Relaxed structures from a DFT study of interstitial O near the interface of amorphous Al2O3 on amorphous InGaZnO4

They can include metastable forms and reference structures, such as a clean host or a free molecule. Learned potentials proposed many of the starting structures, and made any amorphous part.

A periodic cell (Al52Ga20In20O159Zn20, charge -2), relaxed in r2SCAN:
271
Lattice="11 0 0 0 11 0 0 0 25.6374" pbc="T T T"
O 7.556 9.47 0.17
O 0.269 9.896 0.193
Ga 8.28 3.728 0.342
In 2.525 3.909 0.498
O 5.647 7.17 0.622
Zn 6.985 0.249 0.732
Zn 3.571 0.51 0.71
Ga 5.661 5.271 1.042
In 9.388 9.071 1.011
O 8.917 5.339 1.055
In 3.528 7.471 1.124
O 1.351 7.705 1.133
O 5.816 3.2 1.151
In 10.908 6.115 1.171
O 3.809 5.347 1.27
O 3.019 2.15 1.649
O 9.08 2.678 1.645
O 0.36 0.934 1.703
Zn 10.986 2.872 1.703
O 3.283 9.845 1.704
Zn 1.409 9.632 1.831
O 0.924 4.486 2.151
O 5.756 0.285 2.311
O 8.711 10.611 2.352
O 9.608 7.54 2.488
Ga 5.725 2.113 2.58
O 6.361 5.528 2.795
Ga 10.279 0.286 3.031
Zn 8.401 5.8 2.955
O 4.177 7.627 3.117
Ga 2.837 2.045 3.462
O 0.331 9.724 3.464
Zn 8.86 2.886 3.605
In 4.19 9.844 3.603
O 0.99 6.685 3.718
O 7.13 2.088 3.766
O 4.543 2.711 3.86
Zn 4.926 4.636 3.909
Ga 10.676 7.958 3.94
Ga 1.247 4.841 4.01
In 7.252 10.863 4.052
O 1.46 2.96 4.201
O 9.406 4.619 4.196
O 6.026 9.22 4.237
Zn 2.795 7.09 4.345
In 5.947 7.178 4.309
O 2.9 0.456 4.435
O 10.089 1.46 4.396
O 3.152 5.149 4.534
O 7.874 6.846 4.983
O 2.851 8.87 5.125
Zn 1.426 10.187 5.092
O 6.126 4.445 5.444
O 8.639 10.082 5.418
Ga 6.156 2.5 5.567
O 6.046 0.605 5.661
O 10.594 8.118 5.724
Zn 0.443 2.813 5.807
In 8.256 4.865 5.948
O 0.963 4.906 5.984
O 4.878 6.876 6.147
O 7.936 2.562 6.201
In 9.555 0.705 6.335
Zn 3.242 1.046 6.459
In 2.982 4.205 6.467
In 8.605 8.214 6.508
O 4.474 2.577 6.618
Zn 0.275 6.551 6.73
O 0.535 10.748 6.673
In 3.757 8.371 6.979
O 1.924 2.458 7.132
O 10.208 2.554 7.218
O 9.42 6.314 7.346
O 4.094 10.484 7.296
Zn 5.686 5.535 7.386
O 1.666 7.784 7.627
In 6.393 10.879 7.566
O 7.013 8.84 7.732
O 7.38 4.626 7.881
Ga 0.727 9.415 7.905
O 8.431 0.45 8.101
O 4.066 4.624 8.199
In 8.13 2.658 8.333
O 6.15 1.874 8.638
Ga 4.494 2.737 8.583
O 10.079 9.08 8.708
In 0.454 2.929 8.821
Zn 8.644 5.559 9.018
O 4.123 8.46 9.065
Ga 3.87 10.378 9.183
O 5.88 6.293 9.276
O 1.91 9.855 9.329
O 3.469 1.261 9.399
O 9.483 3.794 9.573
Zn 2.222 7.749 9.623
In 6.284 8.271 9.632
O 5.739 10.411 9.759
O 10.971 1.185 9.869
In 9.372 10.909 9.911
O 1.84 3.846 10
Ga 4.654 5.33 10.217
Ga 9.999 7.913 10.194
Zn 1.691 0.5 10.271
O 8.344 7.069 10.253
O 4.689 3.467 10.412
O 0.517 6.948 10.426
Zn 6.174 1.266 10.531
O 8.102 1.42 10.639
O 3.189 6.458 10.745
Ga 3.048 2.914 11.171
O 9.776 9.394 11.342
In 9.261 2.842 11.563
In 1.335 5.316 11.555
O 2.259 1.396 11.84
O 3.357 9.385 11.85
Zn 7.508 6.221 11.908
O 5.444 5.963 11.98
Ga 4.234 7.526 11.961
O 5.876 8.541 11.965
O 10.99 3.731 12.132
O 5.259 1.241 12.232
O 8.172 4.492 12.384
Zn 4.993 10.359 12.37
O 2.915 4.195 12.489
O 10.16 1.193 12.874
Ga 0.982 1.312 13.129
Ga 9.791 8.907 13.107
O 8.297 7.718 13.219
Ga 2.284 9.129 13.344
Zn 4.404 4.91 13.367
O 0.557 8.26 13.441
O 3.279 7.361 13.51
Ga 5.942 2.046 13.699
O 0.7 5.562 13.674
Ga 6.689 8.437 13.738
O 7.777 2.188 13.898
Al 0.015 3.985 13.873
O 5.891 3.858 14.009
Al 7.792 4.042 14.045
O 1.504 10.754 13.967
O 6.262 10.191 14.071
O 1.03 2.646 14.376
Al 0.688 6.954 14.65
O 9.488 9.908 14.599
In 9.309 1.043 14.809
O 9.513 3.886 14.844
O 7.485 5.556 15.039
O 3.118 9.23 15.126
O 5.753 7.602 15.216
O 4.144 5.691 15.342
Al 3.674 7.505 15.32
O 5.313 1.439 15.386
O 10.232 7.206 15.599
Al 1.949 10.429 15.69
Al 6.197 10.923 15.669
Al 5.844 5.658 15.808
O 2.001 6.774 15.772
O 3.08 3.399 15.883
Al 8.672 6.458 16.032
Al 9.842 8.945 16.048
Al 1.405 2.538 16.131
Al 2.51 5.059 16.125
O 7.838 0.267 16.248
O 2.239 1.001 16.331
Al 4.601 2.738 16.431
O 0.718 4.27 16.44
O 8.212 8.205 16.378
O 0.463 9.65 16.405
O 10.543 1.874 16.453
Al 9.857 3.578 16.677
O 5.753 4.076 16.776
O 5.543 9.745 16.797
Al 6.521 8.198 16.922
O 8.079 2.782 17.226
O 8.925 5.128 17.205
O 3.985 7.671 17.304
O 6.635 6.372 17.367
Al 7.289 4.295 17.617
O 2.729 10.155 17.712
Al 7.908 1.134 17.784
O 4.3 1.908 17.946
O 2.618 5.225 17.899
Al 4.205 9.315 17.852
O 1.541 2.532 18.132
Al 0.98 9.566 18.116
Al 2.632 1.04 18.173
Al 2.765 6.89 18.353
O 10.277 3.475 18.536
Al 1.127 4.324 18.48
O 1.383 7.932 18.581
O 10.19 9.072 18.6
O 6.493 0.518 18.659
Al 10.889 1.785 18.709
O 6.751 8.489 18.709
O 9.327 0.796 18.775
O 0.092 5.744 18.848
O 0.86 0.182 18.872
Al 7.195 6.769 19.138
Al 9.454 5.023 19.222
O 7.456 4.713 19.33
Al 10.686 7.415 19.282
O 8.928 6.811 19.36
Al 5.12 1.487 19.486
O 4.558 9.333 19.641
Al 9.482 10.286 19.679
Al 6.387 9.949 19.796
O 3.341 0.863 19.909
O 3.46 6.76 19.978
O 1.827 4.266 20.306
O 5.944 6.372 20.344
O 0.425 1.887 20.503
O 5.988 2.779 20.458
O 7.991 10.162 20.526
Al 0.969 0.176 20.756
Al 6.146 4.603 20.775
Al 4.848 7.748 20.768
O 5.572 0.329 20.889
O 9.771 4.684 20.95
O 2.058 9.733 20.852
Al 2.932 5.454 21.031
O 0.112 7.442 21.006
Al 3.753 10.442 20.968
O 10.435 10.352 21.116
Al 1.296 3.023 21.449
O 6.21 8.754 21.466
O 4.36 4.543 21.606
Al 6.591 1.639 21.829
Al 0.066 5.754 21.821
Al 1.665 8.149 21.776
O 3.618 8.267 22.026
O 1.843 6.269 22.164
Al 7.586 9.603 22.153
O 8.255 2.324 22.252
O 7.177 4.84 22.289
Al 8.86 4.185 22.393
O 2.679 2.443 22.474
O 1.011 0.418 22.57
O 0.455 3.983 22.642
O 3.868 10.933 22.768
Al 4.127 3.357 22.908
Al 10.607 10.215 22.901
O 6.976 0.086 23.017
O 9.052 9.057 23.005
O 5.601 2.394 23.123
O 9.77 5.921 23.081
Al 2.474 0.856 23.323
O 0.761 8.816 23.274
O 5.005 6.413 23.553
Al 6.558 5.736 23.698
Al 4.128 7.884 23.652
Al 9.257 7.434 23.764
Al 5.343 10.81 23.76
Al 8.704 1.723 23.879
O 9.992 0.527 24.186
O 9.309 3.529 24.194
O 7.554 7.143 24.185
O 5.342 9.102 24.242
Al 0.088 3.934 24.334
O 4.022 3.446 24.673
O 2.823 8.033 24.794
O 2.162 0.533 24.984
Al 5.694 2.626 25.02
Al 1.031 8.361 25.014
O 6.665 4.579 25.071
O 5.189 0.798 25.227
O 7.502 1.942 25.186
O 0.969 5.165 25.197
O 10.249 7.642 25.217
Al 6.534 8.204 25.2
O 0.59 2.58 25.343
Al 0.447 0.742 25.499

A periodic cell (Al52Ga20In20O159Zn20, charge +1, net moment 1 μB), relaxed in r2SCAN:
271
Lattice="11 0 0 0 11 0 0 0 25.6374" pbc="T T T"
O 7.589 9.488 0.237
Ga 8.296 3.74 0.323
O 0.281 9.916 0.253
In 2.581 3.932 0.513
Zn 6.914 0.254 0.627
Zn 3.566 0.521 0.652
O 5.721 7.188 0.673
Ga 5.7 5.299 1.095
O 8.998 5.292 1.131
In 3.587 7.511 1.057
O 1.398 7.714 1.124
In 9.42 9.081 1.083
O 5.86 3.219 1.189
In 10.97 6.13 1.169
O 3.843 5.388 1.326
O 3.364 9.773 1.538
O 3.123 2.178 1.648
O 9.057 2.62 1.614
Zn 10.954 2.869 1.638
O 0.429 0.958 1.77
Zn 1.492 9.638 1.843
O 0.951 4.413 2.17
O 5.772 0.266 2.263
O 9.662 7.512 2.546
Ga 5.768 2.071 2.564
O 8.859 10.545 2.56
O 6.407 5.533 2.889
Zn 8.477 5.775 2.988
Ga 10.435 0.275 3.147
O 4.334 7.713 3.09
Ga 2.85 1.949 3.435
In 4.37 9.884 3.397
Zn 8.815 2.801 3.51
O 0.457 9.688 3.521
O 1.081 6.659 3.647
O 7.129 1.986 3.83
O 4.602 2.602 3.936
Ga 1.383 4.819 3.941
Zn 5.032 4.627 3.991
Ga 10.785 7.938 3.958
O 2.913 0.252 4.083
Zn 2.894 7.082 4.196
In 7.5 10.899 4.234
O 9.354 4.452 4.287
In 6.069 7.31 4.301
O 1.672 2.942 4.399
O 6.128 9.38 4.366
O 3.239 5.147 4.538
O 10.092 1.424 4.552
O 7.954 6.837 5.023
Zn 1.672 10.108 5.067
O 2.959 8.695 5.214
Ga 5.738 2.322 5.544
Zn 0.035 2.98 5.609
O 6.178 4.14 5.555
O 8.799 10.044 5.653
O 0.864 4.865 5.842
O 10.711 8.052 5.76
In 8.266 4.915 5.979
O 6.863 0.996 6.122
O 5.103 6.741 6.123
In 2.806 3.976 6.321
O 4.785 10.48 6.478
O 4.111 2.222 6.606
In 8.746 8.164 6.641
In 9.781 0.544 6.653
Zn 0.28 6.445 6.719
O 0.817 10.697 6.75
In 3.769 8.003 6.997
O 9.691 2.652 7.072
O 3.614 10.344 7.123
Zn 2.471 0.987 7.182
O 1.43 2.589 7.207
Zn 5.652 5.289 7.346
O 9.422 6.182 7.378
O 1.718 7.552 7.662
O 7.402 4.401 7.833
O 7.098 8.742 7.815
In 6.589 10.778 7.806
Ga 0.783 9.199 7.87
O 3.978 4.438 8.016
O 8.541 0.402 8.406
Ga 4.382 2.617 8.524
O 10.096 8.84 8.487
In 8.055 2.546 8.558
O 6.051 1.827 8.681
In 0.185 3.128 8.803
Zn 8.508 5.519 9.026
O 4.206 8.351 8.996
O 3.347 0.969 9.09
O 5.865 6.093 9.22
O 10.941 1.145 9.439
O 1.845 9.659 9.398
Zn 2.103 7.529 9.629
In 6.32 8.1 9.62
O 9.413 3.854 9.695
Ga 3.789 10.054 9.689
O 5.701 10.338 9.835
Zn 1.601 0.515 10.018
O 1.632 3.967 10.023
Ga 9.92 7.925 10.098
Ga 4.635 5.23 10.245
O 8.261 7.06 10.226
In 9.408 0.191 10.429
O 4.459 3.357 10.355
O 0.386 6.897 10.432
Zn 6.023 1.288 10.577
O 7.942 1.689 10.668
O 3.197 6.409 10.725
Ga 2.805 3.053 11.189
O 9.714 9.349 11.296
O 2.148 1.414 11.61
In 1.113 5.327 11.642
O 3.469 9.473 11.633
In 9.14 3 11.744
Ga 4.299 7.401 11.937
O 5.415 5.827 11.958
Zn 7.502 6.34 11.979
O 5.92 8.409 12.019
O 5.218 1.179 12.282
O 10.982 3.598 12.326
Zn 5.122 10.277 12.446
O 10.083 0.967 12.466
O 8.143 4.645 12.472
O 2.776 4.244 12.57
Ga 0.873 1.287 12.909
Ga 9.821 8.957 13.115
Ga 2.324 9.167 13.207
O 8.342 7.761 13.251
Zn 4.369 4.803 13.41
O 3.272 7.476 13.412
O 0.577 8.311 13.372
O 0.445 5.648 13.624
Ga 5.995 1.997 13.691
O 7.857 2.192 13.743
Ga 6.746 8.426 13.843
O 1.554 10.784 13.777
O 5.901 3.799 14.001
Al 0.04 4.002 14.13
Al 7.742 4.098 14.095
O 6.323 10.194 14.089
O 0.743 2.348 14.369
Al 0.627 7.028 14.618
O 9.534 9.985 14.608
In 9.362 1.096 14.796
O 9.399 3.829 14.893
O 7.44 5.627 15.044
O 3.146 9.3 15.024
O 5.717 7.634 15.234
O 4.128 5.728 15.255
Al 3.648 7.563 15.274
O 5.36 1.456 15.38
Al 1.951 10.489 15.534
O 10.225 7.297 15.635
O 3.076 3.404 15.748
O 1.994 6.801 15.65
Al 6.223 10.942 15.699
Al 5.804 5.747 15.837
O 0.708 4.278 15.952
Al 2.466 5.069 16.017
Al 8.661 6.525 16.025
Al 1.394 2.527 16.067
Al 9.841 9.032 16.138
O 7.864 0.342 16.235
O 2.249 1.014 16.271
O 8.165 8.274 16.314
O 0.518 9.712 16.311
Al 4.6 2.78 16.38
O 10.5 1.901 16.538
Al 9.737 3.576 16.705
O 5.719 4.146 16.754
O 5.544 9.763 16.797
Al 6.518 8.237 16.954
O 8.911 5.186 17.191
O 8.031 2.855 17.266
O 3.938 7.694 17.254
O 6.621 6.414 17.387
Al 7.241 4.388 17.634
O 2.763 10.211 17.704
Al 7.892 1.188 17.791
O 2.506 5.239 17.793
Al 4.198 9.33 17.846
O 4.295 1.975 17.905
O 1.543 2.617 18.02
Al 1.028 9.634 18.023
Al 2.646 1.081 18.122
Al 2.724 6.898 18.309
O 10.16 9.136 18.425
O 10.322 3.555 18.488
O 1.369 7.991 18.516
O 6.471 0.558 18.63
Al 10.88 1.816 18.618
Al 1.165 4.334 18.637
O 6.754 8.527 18.72
O 0.866 0.233 18.799
O 9.312 0.852 18.771
O 0.127 5.784 18.856
Al 9.462 5.092 19.206
Al 7.208 6.816 19.171
Al 10.706 7.476 19.232
O 7.469 4.795 19.34
O 8.953 6.883 19.315
Al 5.116 1.555 19.458
O 4.555 9.368 19.629
Al 9.479 10.314 19.618
Al 6.379 9.999 19.794
O 3.337 0.935 19.87
O 3.45 6.759 19.918
O 1.88 4.265 20.331
O 0.454 1.942 20.419
O 5.996 2.838 20.44
O 5.945 6.422 20.364
O 8 10.189 20.495
Al 0.976 0.221 20.692
Al 4.837 7.793 20.739
Al 6.152 4.656 20.804
O 2.083 9.786 20.835
O 5.566 0.39 20.865
O 9.778 4.748 20.928
Al 3.761 10.521 20.926
O 0.122 7.515 20.962
O 10.459 10.358 21.042
Al 2.948 5.502 21.05
Al 1.293 3.019 21.469
O 6.193 8.816 21.457
O 4.373 4.601 21.634
Al 6.602 1.694 21.815
Al 0.051 5.824 21.798
Al 1.669 8.201 21.763
O 3.609 8.232 22.007
O 1.813 6.297 22.144
Al 7.596 9.637 22.127
O 8.277 2.363 22.244
O 7.201 4.878 22.307
Al 8.893 4.22 22.389
O 0.993 0.494 22.507
O 2.688 2.48 22.499
O 0.413 3.979 22.633
O 3.862 10.947 22.74
Al 10.609 10.256 22.849
Al 4.137 3.398 22.921
O 6.983 0.122 22.992
O 9.062 9.094 22.979
O 5.617 2.444 23.115
O 9.787 5.972 23.076
Al 2.462 0.869 23.295
O 0.766 8.876 23.267
O 5.034 6.438 23.625
Al 4.15 7.905 23.634
Al 6.592 5.766 23.727
Al 5.346 10.828 23.717
Al 9.281 7.485 23.769
Al 8.716 1.74 23.865
O 10.004 0.538 24.178
O 9.317 3.558 24.215
O 7.588 7.176 24.207
Al 0.108 3.929 24.336
O 5.364 9.128 24.253
O 4.059 3.488 24.692
O 2.825 8.043 24.751
O 2.145 0.537 24.955
Al 5.716 2.661 25.014
Al 1.044 8.402 25.009
O 6.701 4.611 25.114
O 5.191 0.826 25.188
O 7.502 1.959 25.167
O 1.008 5.14 25.219
O 10.269 7.671 25.236
Al 6.565 8.232 25.214
O 0.576 2.568 25.358
Al 0.445 0.738 25.511

A periodic cell (Al52Ga20In20O159Zn20), relaxed in r2SCAN:
271
Lattice="11 0 0 0 11 0 0 0 25.6374" pbc="T T T"
O 7.604 9.481 0.237
O 0.291 9.91 0.243
Ga 8.292 3.735 0.302
In 2.582 3.942 0.498
Zn 6.894 0.237 0.615
O 5.721 7.175 0.635
Zn 3.607 0.521 0.68
O 8.983 5.328 1.018
Ga 5.703 5.293 1.083
In 3.597 7.514 1.087
O 1.405 7.705 1.113
In 9.432 9.075 1.099
O 5.914 3.226 1.188
In 10.969 6.127 1.152
O 3.851 5.388 1.305
O 3.109 2.196 1.608
O 9.068 2.654 1.6
Zn 10.974 2.872 1.64
O 3.384 9.77 1.567
O 0.432 0.957 1.725
Zn 1.513 9.625 1.825
O 5.718 0.308 2.197
O 0.934 4.446 2.183
O 9.7 7.492 2.543
Ga 5.905 2.079 2.578
O 8.876 10.487 2.623
O 6.429 5.56 2.864
Zn 8.468 5.761 2.882
Ga 10.459 0.27 3.11
O 4.388 7.718 3.093
Ga 2.957 1.989 3.402
In 4.43 9.894 3.423
Zn 8.899 2.838 3.532
O 0.492 9.69 3.504
O 1.176 6.718 3.676
O 7.225 1.962 3.866
O 4.687 2.651 3.883
Zn 5.087 4.662 4.017
Ga 1.407 4.868 3.952
Ga 10.825 7.93 3.961
O 3.003 0.317 4.114
O 9.308 4.576 4.175
O 1.779 2.989 4.346
Zn 2.987 7.112 4.306
In 6.12 7.326 4.304
O 10.143 1.477 4.42
O 6.218 9.397 4.355
In 7.627 10.915 4.397
O 3.292 5.173 4.528
Zn 1.714 10.137 5.004
O 7.961 6.882 5.117
O 3.089 8.815 5.186
Ga 5.746 2.345 5.526
Zn 0.268 2.613 5.519
O 6.24 4.141 5.566
O 0.935 4.89 5.842
O 10.721 8.071 5.759
O 8.875 10.12 5.876
O 6.528 0.795 6.037
In 8.364 4.929 5.987
O 5.12 6.773 6.122
In 2.805 3.993 6.306
O 4.114 2.272 6.558
Zn 0.334 6.464 6.694
In 8.715 8.172 6.674
O 9.922 3.379 6.796
O 0.994 10.658 6.754
O 9.058 2.189 6.946
In 3.998 8.245 6.987
Zn 2.773 0.833 7.076
O 1.458 2.435 7.147
In 9.901 0.209 7.287
Zn 5.665 5.339 7.379
O 9.483 6.278 7.436
O 4.182 10.337 7.427
O 1.862 7.534 7.603
O 6.971 8.748 7.826
Ga 0.946 9.122 7.808
In 6.341 10.783 7.811
O 7.423 4.467 7.854
O 3.963 4.477 7.997
O 10.197 8.993 8.445
Ga 4.296 2.693 8.518
O 8.271 0.288 8.654
O 5.944 1.854 8.674
In 7.894 2.586 8.689
In 0.242 3.169 8.71
Zn 8.556 5.551 9.03
O 3.24 1.164 9.097
O 4.186 8.265 9.127
O 10.773 1.085 9.22
O 5.892 6.066 9.311
Ga 3.814 10.154 9.323
O 1.917 9.716 9.353
O 9.445 3.815 9.641
Zn 2.247 7.516 9.583
In 6.295 8.101 9.685
Zn 1.5 0.548 9.887
O 1.638 3.937 10.002
O 5.575 10.409 10.004
Ga 9.982 7.995 10.05
O 8.321 7.114 10.215
O 4.465 3.374 10.387
Ga 4.659 5.241 10.36
O 0.447 6.957 10.376
In 9.265 0.261 10.55
Zn 5.875 1.409 10.607
O 7.821 1.822 10.768
O 3.151 6.341 10.807
Ga 2.791 2.988 11.175
O 9.752 9.39 11.292
O 2.004 1.379 11.535
In 1.19 5.365 11.622
In 9.147 3.107 11.714
O 3.404 9.318 11.79
O 5.382 5.881 12.039
Zn 7.471 6.389 11.973
Ga 4.21 7.469 11.984
O 5.92 8.404 11.999
O 5.095 1.22 12.326
O 10.969 3.688 12.292
Zn 5.066 10.294 12.263
O 10.048 1.041 12.449
O 8.089 4.682 12.471
O 2.772 4.159 12.572
Ga 0.86 1.233 12.935
Ga 9.803 8.926 13.091
O 8.306 7.782 13.252
Ga 2.292 9.12 13.277
Zn 4.312 4.833 13.437
O 0.543 8.285 13.409
O 3.224 7.353 13.505
O 0.555 5.634 13.646
Ga 5.927 2.015 13.71
O 7.792 2.204 13.775
Ga 6.689 8.456 13.815
O 1.502 10.757 13.834
O 5.859 3.822 14.03
Al 0.051 4.008 14.096
Al 7.711 4.097 14.091
O 6.275 10.217 14.059
O 0.781 2.379 14.331
O 9.516 10.007 14.552
Al 0.635 7.006 14.652
In 9.295 1.118 14.799
O 9.403 3.826 14.853
O 7.432 5.611 15.059
O 3.086 9.253 15.076
O 5.706 7.625 15.233
O 4.104 5.702 15.329
Al 3.62 7.526 15.317
O 5.331 1.46 15.408
O 10.188 7.282 15.607
Al 1.912 10.46 15.587
O 1.958 6.786 15.748
Al 6.188 10.935 15.678
O 3.048 3.39 15.776
Al 5.796 5.725 15.843
O 0.667 4.257 15.989
Al 8.627 6.524 16.047
Al 9.807 9.028 16.043
Al 1.373 2.508 16.059
Al 2.442 5.05 16.058
O 7.836 0.314 16.23
O 2.223 0.999 16.285
O 8.158 8.29 16.32
O 0.452 9.7 16.35
Al 4.578 2.777 16.407
O 10.492 1.888 16.499
Al 9.772 3.586 16.676
O 5.713 4.132 16.787
O 5.514 9.762 16.792
Al 6.499 8.24 16.942
O 8.043 2.832 17.235
O 8.916 5.171 17.187
O 3.943 7.676 17.28
O 6.642 6.416 17.375
Al 7.257 4.354 17.627
O 2.721 10.184 17.704
Al 7.881 1.172 17.781
O 2.503 5.21 17.831
Al 4.173 9.323 17.847
O 4.265 1.961 17.924
O 1.519 2.599 18.032
Al 2.615 1.063 18.135
Al 0.978 9.607 18.064
Al 2.714 6.88 18.318
O 10.306 3.538 18.488
O 1.362 7.965 18.534
O 10.178 9.12 18.543
O 6.461 0.551 18.63
Al 10.867 1.809 18.64
Al 1.152 4.314 18.656
O 6.747 8.524 18.712
O 0.853 0.229 18.817
O 9.302 0.842 18.768
O 0.118 5.764 18.879
Al 9.453 5.071 19.215
Al 7.203 6.812 19.157
O 7.47 4.767 19.332
O 8.943 6.859 19.323
Al 10.696 7.46 19.266
Al 5.099 1.535 19.465
O 4.544 9.356 19.626
Al 9.473 10.322 19.654
Al 6.37 9.989 19.792
O 3.316 0.907 19.883
O 3.447 6.75 19.929
O 1.883 4.25 20.341
O 5.941 6.405 20.343
O 0.446 1.94 20.437
O 5.991 2.82 20.43
O 7.985 10.191 20.503
Al 0.973 0.219 20.711
Al 4.835 7.777 20.74
Al 6.15 4.639 20.788
O 2.056 9.767 20.831
O 5.556 0.373 20.865
O 9.777 4.724 20.938
Al 3.743 10.486 20.935
O 0.111 7.492 20.992
Al 2.95 5.489 21.055
O 10.441 10.393 21.081
O 6.196 8.795 21.448
Al 1.305 3.006 21.482
O 4.377 4.584 21.621
Al 6.601 1.676 21.805
Al 0.058 5.798 21.816
Al 1.664 8.188 21.771
O 3.61 8.255 22.003
Al 7.595 9.62 22.13
O 8.274 2.346 22.229
O 1.826 6.293 22.151
O 7.197 4.87 22.288
Al 8.877 4.202 22.386
O 1.012 0.49 22.523
O 2.702 2.47 22.502
O 0.444 3.99 22.634
O 3.862 10.933 22.738
Al 4.149 3.392 22.918
Al 10.612 10.254 22.87
O 6.985 0.11 22.983
O 9.063 9.082 22.981
O 5.625 2.436 23.102
O 9.789 5.954 23.087
Al 2.48 0.865 23.311
O 0.772 8.872 23.271
O 5.032 6.442 23.566
Al 4.155 7.912 23.631
Al 6.584 5.765 23.704
Al 5.349 10.826 23.708
Al 9.284 7.473 23.771
Al 8.721 1.728 23.853
O 10.01 0.531 24.174
O 9.321 3.54 24.183
O 7.584 7.172 24.188
O 5.38 9.127 24.244
Al 0.106 3.931 24.331
O 4.074 3.493 24.684
O 2.841 8.049 24.758
O 2.171 0.529 24.969
Al 5.731 2.667 25.006
Al 1.056 8.396 25.01
O 6.687 4.596 25.073
O 5.194 0.834 25.162
O 7.51 1.949 25.152
O 1.012 5.142 25.206
O 10.274 7.673 25.232
Al 6.579 8.23 25.207
O 0.586 2.57 25.338
Al 0.466 0.738 25.506
